Formula	Space group	System	Functional	Remark	top zone-centre optical mode [cm⁻¹]
Ga5P3Sb2	R3m	on the lattice of In5P3Sb2	r2SCAN	without LO-TO splitting	280